Calculated properties

GW (G0W0@PBEsol) predicts that K2NaAg3C6N6 in P-31m has a calculated width of the largest electronic gap close to E_F of 4.395 eV and a calculated energy separation between the highest filled and lowest empty states of 4.395 eV.